Computed values

When an isolated slab with 6 metal-atom layers built from bulk P21/c Hf₀.₅Zr₀.₅O₂ in the (100) orientation (hafnium planes alternating with zirconium planes, each surface having 1 oxygen atom(s) per 27 Å² cell replaced with 2 chlorine atoms apiece) is calculated with r2SCAN+rVV10 (remark: not checked against measurements), the surface energy per unit area (mean of both faces, relative to the crystal and free HCl and H2O at 0 K) is 1.13 J m-2, the energy with respect to the bulk monoclinic (P21/c) phase and isolated HCl and H₂O molecules at 0 K is 321.3 meV per cation, the E(products) − E(reactants) per O replaced by 2 Cl when the clean slab reacts with HCl and liberates H₂O is -1.607 eV, the size of the vacuum-level shift from one face to the other is 0.00 eV and the IP − IP_bare (each from the bulk valence band edge and averaged over both faces) is 1.18 eV.
We ran transition-state theory on RPBE//r2SCAN+rVV10 on the reaction O-H* + AlMe2(OiPr) → O-AlMe2* + iPrOH (first ligand exchange) on hydroxylated α-Al2O3(0001), with 15.3 bridging OH per nm² (slab area 1.37 nm² per cell) (remark: r2SCAN+rVV10 missed its lab check on barriers; the products lie above the transition state) and found that its common logarithm of the rate coefficient in s⁻¹ for reaction from the adsorbed state at T = 100 °C is 5.2, its common logarithm of the rate coefficient in s⁻¹ for reaction from the adsorbed state at T = 200 °C is 6.7, its common logarithm of the rate coefficient in s⁻¹ for reaction from the adsorbed state at T = 300 °C is 7.7 and its common logarithm of the rate coefficient in s⁻¹ for reaction from the adsorbed state at T = 400 °C is 8.5.
We ran optB88-vdW//rev-vdW-DF2 on CF₂O_ads on molybdenum (110) (remark: the same calculation in rev-vdW-DF2 missed its lab check; some starts fell apart, so it may be short-lived) and found that its Ead (negative = bound) is -1.48 eV and its formation energy (gas-phase reference states: H₂O, CH₄, HF, H₂) is 1.20 eV.
We ran scalar-relativistic r2SCAN on the Sc–In pair (neutral atoms, isolated) (lowest electronic state found, unrestricted calculation) and found that its ⟨S²⟩ at 2.2 Å is 6.00, its ⟨S²⟩ at 2.4 Å is 2.47 and its ⟨S²⟩ at 2.6 Å is 2.40.
We ran scalar-relativistic ωB97M-V on the Y–Mo pair (neutral atoms, isolated) (energies in the center-of-mass system, classical scattering by the repulsive branch of the lowest state identified) (remark: not checked against measurements) and found that its momentum-transfer cross section at 100 eV is 4.64 Å², its momentum-transfer cross section at 300 eV is 3.04 Å², its momentum-transfer cross section at 1000 eV is 1.69 Å² and its momentum-transfer cross section at 3000 eV is 0.879 Å².
When an O atom (bonded to 3 Ga; 2.72 Å from the defect) at an O vacancy holding one H (charge +1; as H on metal; the missing O was bonded to 2 Ga and 2 Zn; nearest metals Ga at 1.8 Å, Zn at 2.1 Å, Ga at 2.4 Å, Zn at 2.6 Å and Ga at 3.4 Å) in amorphous Ga-Zn oxide (Ga:Zn = 2:1) is calculated with LAK on r2SCAN geometries (remark: such values missed their lab check; a learned potential made the glass), the ¹⁷O quadrupole coupling C_Q (eQV_zz/h) is 5.42 MHz.
When a Ga atom (bonded to 4 O; 3.76 Å from the defect) at an O vacancy holding one H (charge +1; as H on metal; the missing O was bonded to 2 In, 1 Ga and 1 Zn; nearest metals In at 2.1 Å, Zn at 2.2 Å, Ga at 2.2 Å, In at 2.8 Å and Ga at 3.3 Å) in amorphous InGaZnO₄ generated with a cooling rate of 3 K/ps is calculated with r²SCAN (remark: such values missed their lab check; a learned potential made the glass; includes a lasting rearrangement of the glass), the ⁷¹Ga C_Q is -15.4 MHz and the asymmetry ηQ of the quadrupole coupling tensor is 0.73.
We ran rev-vdW-DF2 on the H-transfer step from adsorbed CH₃N(CH)CH₃ to the Ru(0001) surface, CH₃N(CH)CH₃* → CH₃N(C)CH₃* + H* (remark: this method missed its lab check) and found that its forward barrier Ea,fwd, referenced to the adsorbed reactant is 0.06 eV.
When the reaction CH2NH* → CHNH* + H* on W(110) is calculated with optB88-vdW//rev-vdW-DF2 (remark: the same calculation in rev-vdW-DF2 missed its lab check), the forward barrier Ea,fwd, referenced to the adsorbed reactant is 0.33 eV and the transition-state energy referenced to the vapor-phase reactant is -2.35 eV.
When the reaction Ge-S + H2O → Ge-OH + H-S of one molecule with one Ge-S bond in a-GeS₂ (at the bond site of the lowest-energy saddle point identified) is calculated with PBE0-D3(BJ) on r2SCAN+rVV10 geometries (remark: barely checked against measurements; a learned potential made the glass; probably about 0.2 eV too low, to judge by coupled cluster on molecules; the attacked bond doesn't fully break), the transition-state energy above the molecule's lowest state beside the bond is 1.22 eV.
We ran HSE06 on r2SCAN geometries on an O atom (bonded to 2 In and 1 Zn; 3.05 Å from the defect) at interstitial H (charge +1; as a hydroxyl; nearest metals Zn at 2.6 Å, In at 2.6 Å, In at 2.6 Å, Zn at 3.0 Å and Ga at 3.0 Å) in amorphous multicomponent oxide with In, Ga and Zn cations in a mole ratio of 2:1:1 (remark: such values missed their lab check; a learned potential made the glass) and found that its ¹⁷O quadrupole coupling C_Q (eQV_zz/h) is 5.72 MHz.
We ran r2SCAN+rVV10 on perovskite-type LaScO₃ (orthorhombic Pnma, zero stress) (remark: not checked against measurements) and found that its shortest pseudocubic lattice constant is 4.036 Å, its middle pseudocubic lattice constant is 4.045 Å, its longest pseudocubic lattice constant is 4.045 Å, its V/f.u. is 66.01 Å³ and its greatest distance of any atom from its ideal site is 0.58 Å.
We ran RPBE on r2SCAN geometries on interstitial Ti in amorphous MoN (inserted into the largest voids, then relaxed, average over sites) (remark: not checked against measurements; a learned potential made the glass) and found that its solution energy relative to bulk Ti is -1.77 eV.
When the reaction O-H* + SiH2I2 → O-SiH2I* + HI at a full inhibitor layer of (dimethylamino)trimethylsilane (bound by SiMe3(NMe2) + H* → SiC3H9* + C2H7N; 0.7 per nm²) on methyl-terminated amorphous SiO₂ with residual OH (2.8 Si-CH₃ and 1.4 OH per nm²), a model of SiOCH (A = 1.45 nm², P = 10 Pa) is calculated with transition-state theory on optB88-vdW//r2SCAN+rVV10 (remark: not checked against measurements; one patch of a glass that a learned potential made; the slab may have a lower form; with estimated vibrations), the log10 of the net rate per site in s⁻¹ at 250 °C, for this reaction in the absence of competing ones is -8.2, the log10 of the net rate per site in s⁻¹ at 400 °C, for this reaction in the absence of competing ones is -6.6 and the log10 of the net rate per site in s⁻¹ at 550 °C, for this reaction in the absence of competing ones is -5.5.
We ran PBEsol at r2SCAN's lattice on the Mg_Si defect in β-silicon nitride (charge -2, Cs symmetry, local vibrational mode: the 2nd highest of 3, mostly of atoms other than the defect's Mg) and found that its harmonic vibrational wavenumber is 1183 cm^-1.
We ran GGA-PBEsol on polar o-HfO₂ with 18.8% of the cations replaced by Yb and 4.69% of the O sites left vacant as compensation (relaxed lattice parameters and positions (zero stress), one Hf₂₆Yb₆O₆₁ SQS, no configurational averaging) (remark: not checked against measurements; the polar phase is strongly distorted; a more distorted form of the stress-free polar phase is lower) and found that its a-axis lattice parameter is 5.195 Å, its b is 5.071 Å and its lattice parameter c is 5.118 Å.
When the gas-phase dissociative electron attachment e⁻ + CoCl2(PMe3) → CoCl(PMe3) + Cl⁻ is calculated with PBE0-D3(BJ)//ωB97X-D3(BJ) (remark: not checked against measurements), the thermodynamic threshold energy at 0 K is 0.13 eV.
When an O atom (in C2H5O; bonded to C, and to Al of the surface) of reacted EtOH (split into C2H5O (on Al) and H (on N)) on bare AlN (10-10) substrate (surface coverage 1.08 nm⁻²) is calculated with HSE06 ΔSCF on r2SCAN+rVV10 geometries (remark: not checked against measurements; other products may be lower), the core-level O 1s binding-energy shift (relative to O bonded to H and C in gaseous EtOH) is -3.28 eV.
We ran ωB97M-V//PBE0-D3(BJ) on gaseous In(guan) (guan: N,N'-diisopropyl-2-dimethylamidoguanidinato) and found that its spin multiplicity of the ground state is 1.
We ran r²SCAN on the complex of two ruthenium atoms replacing two aluminum atoms in Al (aluminum) (Fm-3m) (separated by 3.12 Å, their lattice sites by 2.82 Å, 4 host atoms adjacent to both, 108-site supercell) and found that its relaxation volume difference ΔΩ_rel (pair minus sum of isolated defects) is 3.3 Å³, its maximum displacement d_max of the host atoms is 0.20 Å, its Bader charge on Ru is -3.45 e, its shortest Ru-Al interatomic distance is 2.65 Å and its displacement of Ru from the ideal lattice site is 0.15 Å.
When tetragonal (P42/nmc) HfO2 with Sr on 6.25% of the cation sites and compensating vacancies on 3.12% of the O sites (clamped to the polar phase's (111) plane at 0% biaxial strain, in its own lowest orientation, one quasi-random Hf30Sr2O62 cell) is calculated with DFT-LDA (remark: the same calculation in r2SCAN+rVV10 missed its lab check; the tetragonal cell is distorted, and is tetragonal only on average; linear only in small fields), the direction-averaged clamped-strain static permittivity is 28.1, the out-of-plane static permittivity at fixed strain, fourfold axis about 55° from the film normal is 30.2, the minimum principal static dielectric constant (clamped, constant strain) is 23.2, the intermediate principal static dielectric constant at constant strain is 30.2 and the maximum principal value of the clamped static dielectric tensor (constant strain) is 31.1.
When aqueous-phase [Si(C₃H₅O₃)(OH)₃] (tetrahedral, singlet, ligand bound by 1 alcohol O, protonated at carboxyl O; ligand, in any protonation state: L-lactate) is calculated with ωB97M-V/SMD//B3LYP-D4 with no outer waters, the q_IAO(Si) is 1.96 e, the intrinsic atomic orbital charge on the L-lactate ligand is -0.47 e, the mean IAO charge of the hydroxo ligands is -0.49 e and the highest IAO charge on any H atom is 0.434 e.
We ran ωB97M-V//ωB97X-D3(BJ) on gaseous TeOCl (name: chlorooxotellurium) (remark: a ground state's spin is unsure) and found that its Te 5p AO contribution to the excess-electron MO (optimized anion) is 56 %, its O 2p AO contribution to the excess-electron MO (optimized anion) is 37 % and its root-mean-square radius of the excess electron's orbital at the optimized anion geometry is 1.8 Å.
We ran HSE on Mn-doped tetragonal (P42/nmc) Hf₀.₅Zr₀.₅O₂ with Mn on 9.38% of cation sites and compensating vacancies on 4.69% of O sites (relaxed lattice parameters and positions (zero stress), one Zr₁₅Hf₁₄Mn₃O₆₁ SQS, no configurational averaging) (remark: not checked against measurements; the tetragonal cell is distorted, and is tetragonal only on average) and found that its shortest lattice parameter of the pseudocubic cell is 5.102 Å, its bpc (apc ≤ bpc ≤ cpc) is 5.109 Å and its longest cell edge in the pseudocubic setting is 5.110 Å.
We ran LAK on r2SCAN geometries on an O atom (neighbours Ga at 1.86 Å (which has 4 O), Ga at 1.90 Å (4 O), In at 2.18 Å (5 O); 2.46 Å from the defect) at an O vacancy (charge 0; the missing O was bonded to 3 In; nearest metals In at 1.6 Å, In at 2.0 Å, In at 2.2 Å, Ga at 3.0 Å and Zn at 3.2 Å) in amorphous In-Ga-Zn oxide (In:Ga:Zn = 4:2:3) (remark: such values missed their lab check; a learned potential made the glass) and found that its ¹⁷O quadrupole coupling C_Q (eQV_zz/h) is 4.15 MHz and its asymmetry ηQ of the quadrupole coupling tensor is 0.42.
When tetrakis(dimethylamido)hafnium adsorbed on a full inhibitor layer of aniline (bound by aniline + OH* → C6H6N* + H2O; 3.6 per nm²) on wurtzite-type CoO(0001) surface with a bridging OH coverage of 5.7 nm⁻² (model of the native oxide of Co) (simulation cell cross-section 1.40 nm²) is calculated with HSE06-D3(BJ)//r2SCAN+rVV10 (remark: not checked against measurements), the adsorption energy for molecular (undissociated) adsorption, negative if favourable is -0.87 eV.
When the Ba–Ir pair (neutral atoms, isolated) (energies in the center-of-mass system, collision at zero impact parameter, lowest state found) is calculated with scalar-relativistic MP2 (remark: not checked against measurements), the turning-point distance for a collision energy of 300 eV is 1.022 Å.
We ran a collision-limit estimate on ωB97M-V//PBE0-D3(BJ) on the gas-phase reaction Sb(NMe2) → Sb + NMe2 (remark: not checked against measurements; a ground state's spin is unsure) and found that its log10 of an upper bound on the high-pressure rate constant in s⁻¹ at 200 °C is -4.3, its log10 of an upper bound on the high-pressure rate constant in s⁻¹ at 300 °C is -0.8 and its log10 of an upper bound on the high-pressure rate constant in s⁻¹ at 400 °C is 1.6.
We ran RPBE//r2SCAN+rVV10 on the etch step (*Si)2(*SiF)SiF → the surface without it + SiF2(g) (SiF2 leaving, with its neighbour's F) on silicon (100)-(2×1) with a single fluorine on each dimer atom (1.18 nm^2 surface supercell) (remark: r2SCAN+rVV10 missed its lab check on desorption; for the first to leave a perfect terrace; other bonds change too) and found that its reaction energy to the separated products is 3.72 eV.
When Co/Si-terminated CoSi(100) with adsorbed CH₃CHCH is calculated with RPBE//rev-vdW-DF2 (remark: the same calculation in rev-vdW-DF2 missed its lab check), the E_form using CH₄ gas and H₂ gas as references is 2.81 eV.
When an O atom (bonded to 3 Ga; 3.68 Å from the defect) at an O vacancy holding one H (charge +1; as H on metal; the missing O was bonded to 2 Ga and 2 Zn; nearest metals Ga at 1.9 Å, Zn at 2.0 Å, Zn at 2.3 Å, Ga at 2.4 Å and Ga at 3.2 Å) in amorphous Ga-Zn oxide (Ga:Zn = 5:1) is calculated with HSE06 on r2SCAN geometries (remark: such values missed their lab check; a learned potential made the glass), the ¹⁷O quadrupole coupling C_Q (eQV_zz/h) is 6.14 MHz.
When GeFCl⁻ formation by electron attachment to gas-phase GeF₂Cl with loss of a neutral fluorine atom is calculated with ωB97M-V//ωB97X-D3(BJ) (remark: not checked against measurements), the thermodynamic threshold energy at 0 K is 1.88 eV.